Computed values

Cd4ZnSeTe4 (11-20) (space group R3m), 4.5 Å film | SevenNet-0 (machine-learned potential) | surface energy per unit area: 0.1 J/m^2
BaFeRhP2 (space group I-4m2) | SevenNet-0 (machine-learned potential) | c44: 18.86 GPa | Voigt-Reuss-Hill Poisson ratio ν_VRH: 0.335 | longitudinal sound velocity vl (polycrystalline): 3.997 km s⁻¹ | isotropic aggregate VS: 1.992 km s⁻¹ | θD from elastic constants: 247.5 K
YCoSi (space group P4/nmm), V_Y[0], 24-atom cell | PBEsol | mean outward NN displacement Δr around the defect: -0.029 Å | greatest distance moved by any host atom: 0.110 Å
IrF4 (010) (space group Fdd2), 14.3 Å film | PBEsol (remark: doubtful: the gap is so narrow that the bands may be crossed or inverted) | computed band gap: 0.1 eV
CoCu3In6 (space group P3m1) | r2SCAN | V/N: 19 Å³ per atom
Mg3PdIn (space group C2/m), (100) surface, 10.2 Å film | SevenNet-l3i5 (machine-learned potential) | surface energy per unit area: 0.5 J/m^2
In2PAs (space group R3m), C_P (site 1 of 4), 1 in 12 | r2SCAN | substitution energy E_sub: 3.5 eV
Mg2ZnGa9 (space group P4/mmm), Cd_Ga (site 3 of 4), 1 in 18 | r2SCAN | length of lattice vector a: 4.160 Å | c: 12.29 Å | mean dopant-site bond length (CN = 12): 2.978 Å | volumetric strain based on volume per atom: 1.282 %
Li2SnF6 (001) (space group P42/mnm), 18.4 Å film | MS-PBEl | valence band maximum below the vacuum level: 8.8 eV
rock salt HfN | BLYP | DOS within ~0.4 eV of EF: 0.301 states/eV per atom
In6NP5 (space group P3m1), Si_N, 1 in 4 | r2SCANh | largest single-site spin moment (m_max): 0.297 Bohr magnetons
SnHg3Se4 (010) (space group Pmn21), 15.0 Å film | PBEsol | computed band gap: 0.6 eV
LiCaBi (100) (space group Pnma), 15.4 Å film | HSE06 | computed direct gap Eg,dir: 0.869 eV
Zr3Zn4Se (space group I4/mcm), In_Zn, 1 in 16 | HSE06 | substitution energy E_sub: 0.3 eV
CuGaBr4 (space group I-4) | r2SCAN | computed largest eigenvalue gap in the neighborhood of the Fermi level: 2.139 eV | computed energy gap between occupied and unoccupied states: 2.139 eV
Ti2Fe3Sb2 (space group R3m), (11-20) surface, 10.4 Å film | MACE-MPA-0 (machine-learned potential) | surface energy per unit area: 1.4 J/m^2